Calculated properties

Calculations on the TaNb2N3(10-10) surface [R32, No. 155] (7.4 Å thick film) with PBE yield a mean nearest-neighbour distance of 2.147 angstrom, an extent of the slab's atomic coordinates along the surface normal of 5.737 angstrom and a minimum interatomic distance of 2.047 angstrom.
With PBE+D4, we obtain for the Cd3Hg2Te5(100) surface [I-4m2, No. 119] (9.2 Å thick film) an ionization energy of 5.06 eV.
With r2SCAN+D3(BJ), we obtain for a neutral selenium vacancy (V(Se)) (site 1 of 3) in nevskite (BiSe) [P-3m1, No. 164] (calculated in a cell of 36 atoms) a mean outward relaxation of the nearest neighbours around the defect of -0.222 angstrom and a max. displacement of host atoms of 0.224 angstrom.
With SevenNet-0+D3(BJ) (machine-learned potential), we obtain for a free-standing 2D crystal of InGaS2 [P63mc, No. 186] (1 monolayer) a cleavage energy of 0.29 J m⁻².